optB88-vdW//rev-vdW-DF2 gives CCCC* dissociation to 2 C2* on Ru(10-15) (remark: not checked against measurements) a ΔE_rxn (species adsorbed separately) of -1.17 eV.